Simulation summary

1. YCuSi (P-6m2), neutral Si vacancy, 36-atom cell, from the pure elements: PET-MAD-S 1.6 (machine-learned potential) energy of formation 2.57 eV